First-principles data

Calculations on cubic CrY in Pm-3m, no. 221 with DFT-r2SCAN yield a formation energy of 0.1 eV/atom.
With r²SCAN+rVV10, we obtain for monoclinic O5Sn3Te in P2_1, no. 4 a formation energy of -1.6 eV/atom.
Calculations on beta-CdO4U (no spin) with DFT-r2SCAN yield a formation energy of -2.7 eV/atom.
Calculations on triclinic As4BaPdTi2 in P-1, no. 2 with r²SCAN+rVV10 yield a formation energy of -1.0 eV/atom.
Calculations on monoclinic CrGa4Ge in C2/m, no. 12 with DFT-r2SCAN yield a formation energy of 0.0 eV/atom.
Calculations on Ra3Fe2ZrTi2Ge2N6 in P4/nmm with DFT-r2SCAN yield a formation energy of -1.0 eV/atom.
With revTPSS, we obtain for tetragonal SiZr3 in I-4, no. 82 a formation energy of -0.6 eV/atom. When SiZr3 (P42/n) is measured, the formation enthalpy is -52 kcal/mol, or -0.564 eV/atom (single crystal, 298.15 K).
With DFT-r2SCAN, we obtain for trigonal Sc2W in P-3, no. 147 a formation energy of 0.1 eV/atom.
Calculations on monoclinic NbRuSe4 in C2/m, no. 12 with r²SCAN+rVV10 yield a formation energy of -0.8 eV/atom.
Calculations on monoclinic Ag2Pd3S4 in P2_1/c, no. 14 with DFT-r2SCAN yield a formation energy of -0.3 eV/atom.
With DFT-r2SCAN, we obtain for cubic Hf12Ir49Re3 in Fm-3m, no. 225 a formation energy of -0.7 eV/atom.
With r²SCAN+rVV10, we obtain for trigonal Ni4PSe2 in P-3m1, no. 164 a formation energy of -0.4 eV/atom.
Calculations on monoclinic InMoN2 in C2/m, no. 12 with DFT-r2SCAN yield a formation energy of -0.3 eV/atom.
With DFT-r2SCAN, we obtain for rhombohedral HfMgZn2 in R3m, no. 160 a formation energy of -0.2 eV/atom.
Calculations on tetragonal AsNaSr in P4/nmm, no. 129 with DFT-r2SCAN yield a formation energy of -1.0 eV/atom.
With DFT-r2SCAN, we obtain for orthorhombic BaCaS2 in Pnma, no. 62 a formation energy of -2.4 eV/atom.
Calculations on rhombohedral AlCo4Mn2Si in R-3m, no. 166 with DFT-r2SCAN yield a formation energy of -0.4 eV/atom.
With r²SCAN+U+rVV10, we obtain for triclinic O7V2W in P-1, no. 2 a formation energy of -2.3 eV/atom.
Calculations on NdAlBi2 in I4122 with r²SCAN+rVV10 yield a formation energy of -0.6 eV/atom.
Calculations on monoclinic O5Ru2V in P2/c, no. 13 with r²SCAN+U yield a formation energy of -1.6 eV/atom.
Calculations on triclinic MoNaO6Re2 in P-1, no. 2 with DFT-r2SCAN yield a formation energy of -1.7 eV/atom.
With DFT-r2SCAN, we obtain for tetragonal Ge4Mn4ThY in P4/mmm, no. 123 a formation energy of -0.6 eV/atom.
Calculations on triclinic Ag2MoPtTe6 in P-1, no. 2 with r²SCAN+rVV10 yield a formation energy of -0.2 eV/atom.
With r²SCAN+rVV10, we obtain for Hg2PoTe in Cmmm a formation energy of 0.0 eV/atom.